O6PScZn2 (space group #15) by r2SCAN -> hydrostatic pressure coefficient of the energy gap 28.2 meV/GPa, calculated dE_g/d ln V -3.39 eV, calculated volume deformation potential of the minimum direct band gap -3.39 eV, bulk modulus 120 GPa